Calculations on the reaction BuSH → SBu* + H* (by S-H scission, opening one of the surface's Si-O bonds; BuSH = butanethiol) on α-cristobalite SiO2(101) with 4.9 NH2 per nm² (1.63 nm² cell, gas at 10 Pa) with transition-state theory on r2SCAN+rVV10 (remark: this method missed its lab check on sticking probabilities; the product can fall back, so it assumes a further step that takes 1 s; the slab has a lower form; the surface is metastable, as it has a lower form; with estimated vibrations) yield a log10 of the net rate per site in s⁻¹ at 150 °C, ignoring competing reactions of -29.8, a log10 of the net rate per site in s⁻¹ at 250 °C, ignoring competing reactions of -27.0, a log10 of the net rate per site in s⁻¹ at 350 °C, ignoring competing reactions of -25.1 and a log10 of the net rate per site in s⁻¹ at 450 °C, ignoring competing reactions of -23.8.